DFT results

At the HSE level, interstitial O near the a-HfO2/a-InGa3Zn2O8 interface (6.3 Å into the amorphous InGa3Zn2O8 from interface 1, bonded to 1 Ga + 1 O at charge +1, bonded to 1 Ga + 1 In + 2 Zn at charge -2) (remark: one site in one model) shows a total spin moment in charge state +1 of 1 Bohr magnetons, a shortest bond distance from the O atom, to a neighboring O, charge state +1 of 1.297 Å, an IAO-based partial atomic charge on O at total charge +1 of -0.18 e and a Hirshfeld spin on the main spin-bearing atom, O, q = +1 of 0.53 Bohr magnetons.
According to HSE, an H interstitial near where Al2O3 meets the (0001) face of Al0.25Ga0.75N (4.6 Å into amorphous Al2O3 from interface 2, N face (000-1) of Al0.25Ga0.75N against Al2O3, bonded to 1 O at charge +1 and to 1 Al at charge -1) (remark: one site in one model; its depth differs with its charge) has a total spin moment in charge state +1 of 0.00 Bohr magnetons, a nearest-neighbor distance of the H atom, to O, charge state +1 of 0.984 Å and an IAO-based partial atomic charge on H at total charge +1 of 0.40 e.
According to HSE, a V_O–H complex near the Si(001)/HfO2 interface (a-HfO2, 6.5 Å from interface 1 = upper Si(001) surface in contact with HfO2) (remark: one site in one model) has a total spin moment in charge state +1 of 0.00 Bohr magnetons, a nearest-neighbor distance of the H atom, to Hf, charge state +1 of 2.049 Å and an IAO-based partial atomic charge on H at total charge +1 of -0.29 e.
At the HSE level, near-interface V_Al, SiO2 on the polar faces of Al0.25Ga0.75N (IF 1, metal-face (0001) Al0.25Ga0.75N against SiO2, depth 5.9 Å in Al0.25Ga0.75N, NN: 4 N) (remark: one site in one model; a broken-symmetry spin state) shows a total spin moment in charge state 0 of 1 Bohr magnetons, a shortest distance between N atoms on opposite sides of the vacancy, charge state 0 of 3.60 Å and a Hirshfeld spin on the main spin-bearing atom, N, q = 0 of 0.76 Bohr magnetons.
According to HSE, interstitial H near the SiO2/Si0.5Ge0.5(001) interface, with the Si0.5Ge0.5 strained to Si (d = 5.4 Å from interface 1 into a-SiO2, bonding: 1 O (q = +1), 1 Si (q = -1)) (remark: one site in one model; its depth differs with its charge) has a total spin moment in charge state -1 of 0.00 Bohr magnetons, a nearest-neighbor distance of the H atom, to Si, charge state -1 of 1.510 Å and an IAO-based partial atomic charge on H at total charge -1 of -0.27 e.
According to HSE, interstitial C near the interface of SiO2 on 4H-SiC(11-20) (0.7 Å into the 4H-SiC from interface 2, bonded to 1 C + 3 Si at charge +2, bonded to 1 C + 3 Si at charge -2) (remark: one site in one model; the defect moves or rebonds away from this site) has a total spin moment in charge state -2 of 0.00 Bohr magnetons, a shortest bond distance from the C atom, to a neighboring C, charge state -2 of 1.588 Å and an IAO-based partial atomic charge on C at total charge -2 of -0.80 e.
At the HSE level, aluminum substituting for indium together with added fluorine near the amorphous HfO2/amorphous In2O3 interface (6.7 angstroms inside the In2O3 (amorphous) from interface 1) (remark: one site in one model) shows a total spin moment in charge state +2 of 1 Bohr magnetons and a Hirshfeld spin on the main spin-bearing atom, O, q = +2 of 0.50 Bohr magnetons.
According to HSE, vacant O site near the boundary between SiO2 and GaN(1-100) (z = 0.7 Å into a-SiO2 (z = 0 at interface 1), bonding neighbors: 1 Ga, 1 Si) (remark: one site in one model) has a total spin moment in charge state +1 of 1 Bohr magnetons, a shortest distance between neighboring atoms across the vacancy, Si-Ga, charge state +1 of 3.50 Å and a Hirshfeld spin on the main spin-bearing atom, Ga, q = +1 of 0.50 Bohr magnetons.
At the r²SCAN level, an isolated Ag atom dissolved in a-SiOₓ of composition x = 1.5 (+1 charge state, average over supercells) (remark: the glass is a bond-switching model) shows a M_tot (initial state of migration) of 0.0 Bohr magnetons, a nearest-neighbor distance of Ag in the initial state of migration of 2.31 Å and a glass strain energy at the initial minimum of the migration path of 0.32 eV.
According to HSE06+D3(BJ), sulfur on the oxygen site near the a-HfO2/1L-WS2 interface (interface 1, depth 0.7 Å into a-HfO2, 2 hafnium neighbors) (remark: one site in one model) has a total spin moment in charge state +1 of 1 Bohr magnetons, a shortest bond distance from the S atom, to a neighboring S, charge state +1 of 2.513 Å, an IAO-based partial atomic charge on S at total charge +1 of -0.36 e and a Hirshfeld spin on the main spin-bearing atom, S, q = +1 of 0.46 Bohr magnetons.
At the HSE level, a regular Ge-Ge bond with added NH near the interface of nitrided GeO2 on Ge(001) (1.1 Å deep in Ge, measured from interface 2) (remark: one site in one model) shows a total spin moment in charge state +1 of 1 Bohr magnetons and a Hirshfeld spin on the main spin-bearing atom, Ge, q = +1 of 0.40 Bohr magnetons.
According to HSE, interstitial H near the interface of HfSiO4 on Si(001) (0.1 Å into the Si from interface 1, the upper (001) face of Si against HfSiO4, bonded to 1 O at charge +1, bonded to 1 Si at charge -1) (remark: one site in one model) has a total spin moment in charge state +1 of 0.00 Bohr magnetons, a nearest-neighbor distance of the H atom, to O, charge state +1 of 0.968 Å and an IAO-based partial atomic charge on H at total charge +1 of 0.41 e.
At the HSE06+D3(BJ) level, a Mo vacancy near the interface of a-SiO2 on single-layer MoS2 (monolayer MoS2 side of interface 1, 3.1 Å in, site with 6 S neighbours) (remark: one site in one model) shows a total spin moment in charge state +1 of 3 Bohr magnetons, a shortest distance between S atoms on opposite sides of the vacancy, charge state +1 of 2.06 Å and a Hirshfeld spin on the main spin-bearing atom, Mo, q = +1 of 0.55 Bohr magnetons.
At the HSE level, near-interface V_O, SiO2 on Si-strained Si0.75Ge0.25(110) (interface 1, depth 0.7 Å into a-SiO2, 2 silicon neighbors) (remark: one site in one model) shows a total spin moment in charge state 0 of 0.00 Bohr magnetons and a shortest distance between Si atoms on opposite sides of the vacancy, charge state 0 of 2.53 Å.
According to HSE, a Si vacancy near the interface of Al2O3 on Si(001) (4.6 Å into the Si from interface 2, the lower (001) face of Si against Al2O3, at a site bonded to 4 Si) (remark: one site in one model) has a total spin moment in charge state -3 of 1 Bohr magnetons, a shortest distance between Si atoms on opposite sides of the vacancy, charge state -3 of 2.60 Å and a Hirshfeld spin on the main spin-bearing atom, Si, q = -3 of 0.10 Bohr magnetons.
According to HSE, near-interfacial V_O defect with one F atom added, a-Al2O3 on a-SiO2 (1.7 angstroms inside the SiO2 (amorphous) from interface 1) (remark: one site in one model) has a total spin moment in charge state 0 of 1 Bohr magnetons, a nearest-neighbor distance of the F atom, to Si, charge state 0 of 1.570 Å, an IAO-based partial atomic charge on F at total charge 0 of -0.52 e and a Hirshfeld spin on the main spin-bearing atom, Si, q = 0 of 0.31 Bohr magnetons.